Computed values

crystal & symmetry & system & method & remark & result \\
\hline
Hf$_{2}$Mn & I4/mmm & - & DFT-r2SCAN & - & volume 18 Å³ per atom \\
Ca$_{2}$HfZrSbP$_{3}$ & Pm & (001) plane strained biaxially by +1% & DFT-PBEsol & - & lowest optical phonon at the zone centre (negative if imaginary) 82.43 cm⁻¹ \\
V$_{2}$Pd$_{8}$NiRu & C2/m & uniaxially strained by +2.4% along [010] & PET-OMat-S (machine-learned potential) & - & volume 14 Å³ per atom \\
YTi$_{2}$N$_{3}$ & I4/mmm & at p = 3 GPa & revTPSS & - & density of states within about 0.2 eV of the Fermi level 0.396 states/eV per atom \\
CuBS$_{2}$ & P2$_{1}$ & - & PET-OMAD-S (machine-learned potential) & - & bulk modulus 70 GPa \\
IrAsO$_{4}$ & I4$_{1}$md & - & BLYP+U & - & net moment 0.0 μB per atom \\
Ti$_{3}$TaN & Pm$\bar{3}$m & - & rev-vdW-DF2 & - & volume 14 Å³ per atom \\
Ti3Au & I4/mmm & - & rev-vdW-DF2 & doubtful & mean Fermi velocity 1.770 10⁵ m/s \\